{"formula": "Ir-Cu compound Ir7Cu", "sg": "#225", "case": "substitutional Li on the Cu site, 1/4 substitution", "xc": "TM", "density of states within about 0.4 eV of the Fermi level [states/eV per atom]": 1.085}
{"formula": "PtNiGe2", "sg": "P21/m", "xc": "PBEsol", "density of states within about 0.4 eV of the Fermi level [states/eV per atom]": 0.343}
{"formula": "AlTa2C MAX phase", "case": "substitutional Cu on the Al site, 1/8 substitution", "xc": "PBEsol", "density of states within about 0.4 eV of the Fermi level [states/eV per atom]": 0.347}
{"formula": "cobalt zirconium silicide Co6ZrSi4", "sg": "#187", "case": "neutral Si vacancy (9-fold site), 33 atoms per supercell", "xc": "HSE12s", "density of states within about 0.4 eV of the Fermi level [states/eV per atom]": 0.269}
{"formula": "Ca2Zn3Al", "sg": "Cm", "case": "Ag substituting for Zn (site 1 of 3), 8.33% Ag", "xc": "HSE06", "density of states within about 0.4 eV of the Fermi level [states/eV per atom]": 0.393}
{"formula": "scandium bismuth telluride Sc5Bi4Te", "sg": "#87", "case": "neutral Bi vacancy, 30 atoms per supercell", "xc": "r2SCAN", "density of states within about 0.4 eV of the Fermi level [states/eV per atom]": 0.444}
{"formula": "HfNiAl", "sg": "P-62m", "case": "Ag substituting for Ni (6-fold site), 1 in 9", "xc": "PBEsol", "density of states within about 0.4 eV of the Fermi level [states/eV per atom]": 0.476}
{"formula": "MnZn12", "sg": "Im-3", "xc": "MVS", "density of states within about 0.4 eV of the Fermi level [states/eV per atom]": 0.366, "spin polarisation near the Fermi level [%]": -12.15, "largest spin moment on one atom [μB]": 3.392}
{"formula": "Mn-Co-Al compound MnCoAl12", "sg": "#38", "case": "neutral antisite Mn on the Al sublattice (next to 9 Al and 2 Co), 42 atoms per supercell", "xc": "r2SCAN", "remark": "doubtful", "density of states within about 0.4 eV of the Fermi level [states/eV per atom]": 0.305, "spin polarisation near the Fermi level [%]": -5.68, "net spin moment of the cell [μB]": 4.323, "largest spin moment on one atom [μB]": 3.681}
{"formula": "Sc4Sb3Se", "sg": "#25", "xc": "PBEsol", "density of states within about 0.4 eV of the Fermi level [states/eV per atom]": 0.401}
{"formula": "Fe-Co-Pd-Pt compound FeCo2Pd2Pt", "sg": "#8", "xc": "PBEsol", "density of states within about 0.4 eV of the Fermi level [states/eV per atom]": 1.106, "spin polarisation near the Fermi level [%]": -54.25, "largest spin moment on one atom [μB]": 2.833}
{"formula": "cobalt nickel silicide Co3NiSi8", "sg": "#12", "case": "neutral Si vacancy (site 4 of 4), 36 atoms per supercell", "xc": "r2SCAN", "density of states within about 0.4 eV of the Fermi level [states/eV per atom]": 0.275}
{"formula": "yttrium hafnium nitride YHf2N3", "sg": "#12", "case": "substitutional C on the N site (site 1 of 2), 1/15 substitution", "xc": "PBEsol", "density of states within about 0.4 eV of the Fermi level [states/eV per atom]": 0.225}
{"formula": "AuCu3-type Pd3Y", "xc": "r2SCAN+D3(BJ)-ATM", "density of states within about 0.4 eV of the Fermi level [states/eV per atom]": 0.529}
{"formula": "Sc-Hf-Mo compound ScHfMo4", "sg": "#216", "xc": "LDA", "density of states within about 0.4 eV of the Fermi level [states/eV per atom]": 0.833}
{"formula": "YLaPS", "sg": "#160", "case": "substitutional Cl on the S site, 1/7 substitution", "xc": "r2SCAN", "density of states within about 0.4 eV of the Fermi level [states/eV per atom]": 0.359}
{"formula": "NbAu2", "sg": "Cmcm", "case": "Pt substituting for Au, 1 in 24", "xc": "OFR2", "density of states within about 0.4 eV of the Fermi level [states/eV per atom]": 0.595}
{"formula": "In-Ga compound In6Ga", "sg": "#12", "case": "neutral Ga vacancy, 28 atoms per supercell", "xc": "HSE06", "density of states within about 0.4 eV of the Fermi level [states/eV per atom]": 0.431}
{"formula": "tin silicide Sn2Si5", "sg": "#1", "case": "substitutional Al on the Si site (site 10 of 10), 1/20 substitution", "xc": "LDA", "density of states within about 0.4 eV of the Fermi level [states/eV per atom]": 0.128}
{"formula": "fcc Co", "case": "substitutional Hf dopant, with 3.7% hafnium", "xc": "LDA (VWN)", "density of states within about 0.4 eV of the Fermi level [states/eV per atom]": 1.234, "spin polarisation near the Fermi level [%]": -58.39, "net spin moment of the cell [μB]": 39.23, "largest spin moment on one atom [μB]": 1.673}
{"formula": "In3GaP2Sb2", "sg": "Pm", "case": "neutral Sb vacancy (next to 1 Ga and 3 In), 32-atom cell", "xc": "PBEsol", "density of states within about 0.4 eV of the Fermi level [states/eV per atom]": 0.152}
{"formula": "Cu-Zn compound Cu3Zn", "sg": "#139", "xc": "r2SCAN-L", "density of states within about 0.4 eV of the Fermi level [states/eV per atom]": 0.282}
{"formula": "Co-Ga compound CoGa5", "sg": "#140", "case": "neutral Ga vacancy (9-fold site), 24 atoms per supercell", "xc": "r2SCAN+rVV10", "density of states within about 0.4 eV of the Fermi level [states/eV per atom]": 0.362}
{"formula": "platinum silicide PtSi2", "sg": "#58", "case": "substitutional Bi on the Si site, 1/16 substitution", "xc": "HSE06", "density of states within about 0.4 eV of the Fermi level [states/eV per atom]": 0.234}